argutite (GeO2), iron on the germanium site
functional: r2SCAN
number of unpaired spins in charge state +1: 3
number of unpaired spins in charge state 0: 2
number of unpaired spins in charge state -1: 5
m_loc(Fe), q = +1, PAW-sphere projection: 2.48 μ_B
m_loc(Fe), q = 0, PAW-sphere projection: 1.74 μ_B
m_loc(Fe), q = -1, PAW-sphere projection: 4.16 μ_B